Calculated properties

| Compound | Method | Remark | Result |
|---|---|---|---|
| Zn-doped GaP (10^16.9 cm⁻³) grown at 1000 °C with an anion share of 0.6 | VASP (PBEsol) | - | log10 of the p-type carrier density in 1/cm³ 16.88; log₁₀ of the concentration of compensating charges in cm⁻³ 14.11; log₁₀ solid solubility (cm⁻³) 20.48; dopant supersaturation -1.42 eV |
| 4H-SiC crystal grown in hydrogen (10^−1 bar, 2200 °C, anion share 1) with Al incorporated at 10^20.1 cm⁻³ and then heat-treated at 1200 °C | HSE06 defect energies in mass action | hydrogen from H2 or its compound with the anion, whichever gives it the lower chemical potential | log10 of the p-type carrier density in 1/cm³ 19.06; log₁₀ solid solubility (cm⁻³) 20.30; dopant supersaturation -0.189 eV |
| MoTe2 doped to 10^16.1 cm⁻³ with tantalum, grown at 600 °C in 10^−4 bar of hydrogen with the anion chemical potential a fraction 1 of the way from the anion-poor to the anion-rich limit, and subsequently annealed at 600 °C | Our DFT code (r2SCAN) | - | log10 of the p-type carrier density in 1/cm³ 16.10; log₁₀ solid solubility (cm⁻³) 20.12; dopant supersaturation -0.900 eV |
| Sb-doped WS2 (10^18.4 cm⁻³) grown at 650 °C with an anion share of 0.3 | VASP (PBEsol with hybrid band edges) | - | log10 of the p-type carrier density in 1/cm³ 16.07; dopant supersaturation 0.971 eV |
| WSe2-based alloy (WS2 fraction: 10%, dopant: Ta, doping level: 10^20.7/cm³, growth temp.: 1100 °C, anion share: 0.8) | VASP (PBEsol) | - | log10 of the p-type carrier density in 1/cm³ 20.70; dopant supersaturation -0.260 eV |
| InAs–GaAs alloy (47% GaAs) doped with Zn to 10^19.3 cm⁻³, grown at 800 °C, anion share 0.9 and a hydrogen partial pressure of 10^−1 bar, with a post-growth anneal at 400 °C | VASP (PBEsol with hybrid band edges) | - | log10 of the p-type carrier density in 1/cm³ 19.28; acceptor transition level relative to the VBM 0.0190 eV; dopant supersaturation -0.273 eV |
| 4H polytype of SiC containing 10^19.6 Al atoms/cm³ and 10^19 Ge atoms/cm³ as dopants after growth at 2000 °C with anion share 1 | HSE06 defect energies in mass action | - | log10 of the p-type carrier density in 1/cm³ 18.42; dopant supersaturation -0.396 eV |
| gallium-doped Si–5% Ge alloy grown at 450 °C with a dopant concentration of 10^17.2 cm⁻³ | VASP (PBEsol) | - | log10 of the p-type carrier density in 1/cm³ 17.18; acceptor transition level relative to the VBM 0.0348 eV |
| GaAs doped to 10^20.7 cm⁻³ with beryllium, grown at 1000 °C in 10^−1 bar of hydrogen with the anion chemical potential a fraction 0.75 of the way from the anion-poor to the anion-rich limit, and subsequently annealed at 550 °C | VASP (PBEsol with hybrid band edges) | - | log10 of the p-type carrier density in 1/cm³ 20.38; acceptor transition level relative to the VBM 0.0202 eV; dopant supersaturation 0.0511 eV |
| Na-doped SnSe (10^15.4 cm⁻³) grown at 450 °C with an anion share of 0.2 | VASP (PBEsol with hybrid band edges) | - | log10 of the p-type carrier density in 1/cm³ 16.84; log₁₀ of the concentration of compensating charges in cm⁻³ 14.83; log₁₀ solid solubility (cm⁻³) 19.52; dopant supersaturation -0.820 eV |
| CuInSe2:Zn ([Zn] = 10^20.7 cm⁻³, growth temperature 950 °C, anion share 1, Cu share 1) | HSE with 33% exact exchange | - | log10 of the p-type carrier density in 1/cm³ 20.04; acceptor transition level relative to the VBM 0.0386 eV; log₁₀ solid solubility (cm⁻³) 21.16; dopant supersaturation -0.112 eV |
| Cd-doped InSe (10^17.45 cm⁻³) grown at 650 °C with an anion share of 0.77 | VASP (PBEsol with hybrid band edges) | - | log10 of the p-type carrier density in 1/cm³ 0.9330; log₁₀ of the concentration of compensating charges in cm⁻³ 17.87; log₁₀ solid solubility (cm⁻³) 18.45; dopant supersaturation -0.288 eV |